When the reaction Ru(dmpd)* + O* → Ru* + CH3C(CH2)CHC(CH3)CH2O* on Ru(10-11) (dmpd: 2,4-dimethylpentadienyl) is calculated with optB88-vdW//rev-vdW-DF2 (remark: this method puts whole depositions too far uphill), the energy of reaction with all species adsorbed separately is 1.15 eV.
When N2H4* → NH2NH* + H* on Mo(110) precovered with 2.7 CH2CHCH2/nm² (slab cell with a surface area of 1.12 nm²) is calculated with rev-vdW-DF2 (remark: not checked against measurements), the energy of reaction with all species adsorbed separately is -1.46 eV.